Crystal; Symmetry; Case; Method; Remark; Result
TaNbMo2; Pmmm; -; DFT-LDA; -; "electronic density of states near the Fermi level (within about 0.2 eV) 0.616 states/eV per atom; mean magnitude of the group velocity on the Fermi surface 7.257 10⁵ m/s"
NbWS3Se; P3m1; biaxially strained by -0.8% in the (0001) plane; optB88-vdW; -; electronic density of states near the Fermi level (within about 0.2 eV) 0.450 states/eV per atom
InGa4P2Sb3; R3m; biaxially strained by +1.5% in the (0001) plane; DFT (PBEsol); -; "electronic density of states near the Fermi level (within about 0.2 eV) 0.036 states/eV per atom; ΔE vs. the undeformed cell 4.379 meV/atom; avg. in-plane stress (+ = tension) 1.830 GPa"
cubic Laves phase YIr2; -; -; vdW-DF; -; electronic density of states near the Fermi level (within about 0.2 eV) 0.559 states/eV per atom
MoCrSi2; P21; -; DFT (PBEsol); -; "electronic density of states near the Fermi level (within about 0.2 eV) 0.896 states/eV per atom; electron spin polarization in an energy window around EF 4.78 %"
Ga2AsSb; P3m1; at the lattice parameters of In2AsSb; PBE+D4; doubtful; electronic density of states near the Fermi level (within about 0.2 eV) 0.070 states/eV per atom
Ru3NiCuAl3; Amm2; biaxially strained by -0.5% in the (001) plane; RPBE; -; electronic density of states near the Fermi level (within about 0.2 eV) 0.937 states/eV per atom
Pd2CoNiO4; P2/m; -4.5% uniaxial strain along [001], other dimensions held; DFT-LDA; -; "electronic density of states near the Fermi level (within about 0.2 eV) 0.568 states/eV per atom; electron spin polarization in an energy window around EF 35.71 %; maximum atom-resolved spin moment 0.426 μ_B"
Mn6IrNiN2; P4/mmm; -; DFT (PBE); -; electronic density of states near the Fermi level (within about 0.2 eV) 1.301 states/eV per atom
W4Mo3; I4mm; -; vdW-DF-cx; -; electronic density of states near the Fermi level (within about 0.2 eV) 0.798 states/eV per atom
HfZrTiN3; P3m1; biaxially strained by +2.4% in the (0001) plane; LDA (VWN); -; electronic density of states near the Fermi level (within about 0.2 eV) 0.366 states/eV per atom
rock-salt VN; Fm-3m; -; DFT (PBEsol); -; electronic density of states near the Fermi level (within about 0.2 eV) 0.824 states/eV per atom
CaNi2P2; I4/mmm; uniaxially strained by +1.2% along [001]; DFT (PBE); -; "electronic density of states near the Fermi level (within about 0.2 eV) 0.441 states/eV per atom; ΔE vs. the undeformed cell 1.092 meV/atom; uniaxial stress (tension positive) 1.962 GPa"
Ce2Co2AlAs; P4mm; -; DFT (PBE); -; "electronic density of states near the Fermi level (within about 0.2 eV) 1.584 states/eV per atom; electron spin polarization in an energy window around EF 72.41 %; maximum atom-resolved spin moment 0.603 μ_B"
TaNbAsP; Imm2; uniaxially strained by -3% along [100]; DFT (PBEsol); doubtful: the k-mesh, or the interpolation on it, may be too coarse; "electronic density of states near the Fermi level (within about 0.2 eV) 0.168 states/eV per atom; mean magnitude of the group velocity on the Fermi surface 3.666 10⁵ m/s"
Ti2S2Se; -; sheet; r2SCAN meta-GGA; -; electronic density of states near the Fermi level (within about 0.2 eV) 0.708 states/eV per atom